ωB97M-V/SMD//B3LYP-D4 with no outer waters predicts that the aqueous-phase displacement of H2O from the [CeF(H2O)7]²⁺ ion by F⁻ to form [CeF2(H2O)6]⁺ (remark: this method missed its lab check; the method's mean absolute error on like measurements is 8.1 log units) has a log10 of the binding constant at 25 °C of 15.0 and a standard Gibbs energy of reaction at 25 °C of -85.7 kJ/mol. ωB97M-V/SMD//B3LYP-D4 with no outer waters gives the aqueous equilibrium [In(H2O)6]³⁺ + C2O4²⁻ ⇌ [In(C2O4)(H2O)4]⁺ + 2 H2O (ligand, in any protonation state: oxalate) (remark: this method missed its lab check; the method's mean absolute error on like measurements is 8.1 log units) a log10 of the binding constant at 25 °C of 20.5 and a standard Gibbs energy of reaction at 25 °C of -116.9 kJ/mol. ωB97M-V/C-PCM//B3LYP-D4 with no outer waters gives the formation of [In(C$_{4}$H$_{3}$O$_{4}$)(OH)(H$_{2}$O)$_{4}$]⁺ and H$_{2}$O from [In(H$_{2}$O)$_{6}$]³⁺ and C$_{4}$H$_{2}$O$_{4}$²⁻ in aqueous solution (ligand, in any protonation state: maleate) (remark: the same calculation in ωB97M-V/SMD missed its lab check) a log10 of the binding constant at 25 °C of 33.9. PBE0-D3(BJ)/SMD//B3LYP-D4 with no outer waters predicts that the aqueous equilibrium [PdCl(H2O)3]⁺ + Cl⁻ ⇌ [PdCl2(H2O)2] + H2O (remark: the same calculation in ωB97M-V/SMD missed its lab check; the method's mean absolute error on like measurements is 8.8 log units) has a log10 of the binding constant at 25 °C of 14.9. PBE0-D3(BJ)/SMD//B3LYP-D4 with 12 explicit outer waters predicts that the formation of [Ni(C$_{5}$H$_{5}$N)(H$_{2}$O)$_{5}$]²⁺ from [Ni(H$_{2}$O)$_{6}$]²⁺ and C$_{5}$H$_{5}$N in aqueous solution with release of H$_{2}$O (ligand, in any protonation state: pyridine) (remark: the same calculation in ωB97M-V/SMD missed its lab check; the method's mean absolute error on like measurements is 2.2 log units) has a log10 of the binding constant at 25 °C of 6.9. LC-ωPBE-D3(BJ)/SMD//B3LYP-D4 with no outer waters predicts that [Ag(H$_{2}$O)$_{5}$]⁺(aq) + NO$_{3}$⁻(aq) ⇌ [Ag(NO$_{3}$)(H$_{2}$O)$_{3}$](aq) + 2 H$_{2}$O (ligand, in any protonation state: nitrate) (remark: the same calculation in ωB97M-V/SMD missed its lab check; the method's mean absolute error on like measurements is 8.8 log units; a structure keeps a stray imaginary mode) has a log10 of the binding constant at 25 °C of 1.7. r²SCAN-D4/SMD//B3LYP-D4 with no outer waters predicts that the reaction [Ni(H$_{2}$O)$_{6}$]²⁺ + C$_{2}$H$_{3}$O$_{3}$⁻ ⇌ [Ni(C$_{2}$H$_{3}$O$_{3}$)(H$_{2}$O)$_{4}$]⁺ + 2 H$_{2}$O in aqueous solution (ligand, in any protonation state: glycolate) (remark: the same calculation in ωB97M-V/SMD missed its lab check; the method's mean absolute error on like measurements is 8.8 log units) has a log10 of the binding constant at 25 °C of 7.1. ωB97M-V/SMD//B3LYP-D4 with no outer waters predicts that the aqueous ligand exchange [TiF(H$_{2}$O)$_{5}$]²⁺ + F⁻ → [TiF$_{2}$(H$_{2}$O)$_{4}$]⁺ + H$_{2}$O (remark: this method missed its lab check; the method's mean absolute error on like measurements is 8.1 log units) has a log10 of the binding constant at 25 °C of 22.3 and a standard Gibbs energy of reaction at 25 °C of -127.6 kJ/mol. PBE0-D3(BJ)/SMD//B3LYP-D4 with no outer waters gives the aqueous equilibrium [CoCl5(H2O)]²⁻ + Cl⁻ ⇌ [CoCl6]³⁻ + H2O (remark: the same calculation in ωB97M-V/SMD missed its lab check; the method's mean absolute error on like measurements is 8.8 log units; a closed shell was kept, though an open one is lower; a species may have a lower form) a log10 of the binding constant at 25 °C of -6.2. r²SCAN-D4/SMD//B3LYP-D4 with no outer waters predicts that [Cr(H$_{2}$O)$_{6}$]³⁺(aq) + C$_{3}$H$_{4}$N$_{2}$(aq) ⇌ [Cr(C$_{3}$H$_{4}$N$_{2}$)(H$_{2}$O)$_{5}$]³⁺(aq) + H$_{2}$O (ligand, in any protonation state: imidazole) (remark: the same calculation in ωB97M-V/SMD missed its lab check; the method's mean absolute error on like measurements is 8.8 log units) has a log10 of the binding constant at 25 °C of 6.6. ωB97M-V/SMD//B3LYP-D4 with no outer waters gives the aqueous equilibrium [Sn(H2O)6]⁴⁺ + Cl⁻ ⇌ [SnCl(H2O)5]³⁺ + H2O (remark: this method missed its lab check; the method's mean absolute error on like measurements is 8.1 log units) a log10 of the binding constant at 25 °C of 21.7 and a standard Gibbs energy of reaction at 25 °C of -123.6 kJ/mol. r²SCAN-D4/SMD//B3LYP-D4 with 12 explicit outer waters predicts that the aqueous equilibrium [Co(H2O)6]²⁺ + N2H4 ⇌ [Co(N2H4)(H2O)5]²⁺ + H2O (ligand, in any protonation state: hydrazine) (remark: the same calculation in ωB97M-V/SMD missed its lab check; the method's mean absolute error on like measurements is 1.9 log units) has a log10 of the binding constant at 25 °C of 2.4.